Computed values

Calculations on SrRh2Si9 (C2/c) with r2SCAN meta-GGA yield a field gradient Vzz (Sr) of 0.24 ×10²¹ V/m², a field gradient's asymmetry (Sr) of 0.74, a quadrupole coupling size (Sr) of 1.75 MHz and a highest NQR line (Sr) of 0.279 MHz.
Calculations on Ca2Ni3RuP4 (P-4m2) with r2SCAN meta-GGA yield a log moment slope with log volume of 10.3 and a hydrostatic bulk modulus of 128 GPa.
Calculations on YCo3P2 (Pmmn) with r2SCAN meta-GGA yield a volume of 12.9 Å³ per atom.
Calculations on BaMnP2O7 (P2_1/c) with r²SCAN+U yield an electron density of states mass of 0.61 m_e, an effective density of conduction states at 300 K of 1.2e+19 per cm³, a distance to the next conduction band of its spin of 0.40 eV, a hole density of states mass of 26 m_e, an effective density of valence states at 300 K of 3.3e+21 per cm³ and a distance to the next valence band of its spin of 0.00 eV.
With r2SCAN meta-GGA, we obtain for MgCuAg2 (I-4m2) a reflectance (450 nm) of 43 %, a reflectance (550 nm) of 86 %, a reflectance (633 nm) of 93 % and a reflectance (650 nm) of 94 %.
With r²SCAN+rVV10 shifted to the HSE06 gap, we obtain for Sr2SiTe2S2 (P21/m) a computed onset above band gap of 1.12 eV, an onset of direct absorption at 10 per μm of 3.03 eV, a direct absorption at 589 nm of 0.00 per μm and an efficiency of an ideal solar cell 0.5 μm thick by direct absorption of 5.5 %.
Calculations on Yb2NiRuO6 (C2/m) with HSE06 hybrid DFT yield a sizes of the largest moments within atomic spheres (Ni) of 1.67 μB, a sizes of the largest moments within atomic spheres (Ru) of 1.14 μB and a sizes of the largest moments within atomic spheres (Yb) of 0.98 μB.
Calculations on CsSeS (P-1) with r²SCAN+rVV10 shifted to the HSE06 gap yield a computed onset above band gap of 0.17 eV, an onset of direct absorption at 10 per μm of 3.04 eV, a direct absorption at 589 nm of 2.3 per μm and an efficiency of an ideal solar cell 0.5 μm thick by direct absorption of 22.3 %.
With r²SCAN+U, we obtain for SrNbV2O8 (P-3m1) a permittivity at 633 nm (ε1) of 3.4 and a permittivity at 633 nm (ε2) of 0.14.
With r2SCAN meta-GGA, we obtain for cubic Laves phase PrFe2 (remark: 4f moments left out) a log moment slope with log volume of 0.80 and a hydrostatic bulk modulus of 88.8 GPa.
Calculations on K4PH (C2/c) with r²SCAN+rVV10 yield a field gradient Vzz (P) of 2.52 ×10²¹ V/m², a field gradient's asymmetry (P) of 0.34, a field gradient Vzz (H) of 0.02 ×10²¹ V/m², a field gradient's asymmetry (H) of 0.95, a quadrupole coupling size (H) of 0.0014 MHz and a highest NQR line (H) of 0.0014 MHz.
Calculations on PtTeICl (P2_1/m) with r²SCAN+rVV10 yield a hole density of states mass of 0.61 m_e, an effective density of valence states at 300 K of 1.2e+19 per cm³ and a distance to the next valence band of 0.52 eV.
Calculations on Nb12Pd3In (Pmmm) with r2SCAN meta-GGA yield a nearest neighbours (Nb–Nb) of 2.51 Å, a nearest neighbours (Nb–Pd) of 2.88 Å and a nearest neighbours (Nb–In) of 2.92 Å.
Calculations on Sr3CoNbO7 (Aea2) with r²SCAN+U yield a hole mass (along a) of 0.63 m_e and a hole mass (along b) of 0.64 m_e.
With r²SCAN+rVV10, we obtain for C24H22I6S6 (P-1) an electron density of states mass of 7.9 m_e, an effective density of conduction states at 300 K of 5.6e+20 per cm³, a distance to the next conduction band of 0.76 eV, a hole mass of 2.5 m_e, a hole density of states mass of 3.4 m_e and an effective density of valence states at 300 K of 1.6e+20 per cm³.
With r2SCAN meta-GGA, we obtain for La2Ru (P4_2/mnm) a formation energy of -0.28 eV per atom.